| compound | system | method | remark | shortest bond length Rh-Rh [Å] | longest bond length Rh-Rh [Å] | bond length Rh-Cl (to the adsorbate) [Å] |
|---|---|---|---|---|---|---|
| Rh(111) (clean surface) | surface Rh atom (bonded to 9 Rh, and to Cl of the adsorbate; level with the adsorbate-free surface's top heavy atom; one of 3 alike) beside the adsorbed product of the step AlCl3 → AlCl2* + Cl*, at a coverage of 1.01/nm² | r2SCAN+rVV10 | the product may have lower forms | 2.62 | 2.75 | 2.43 |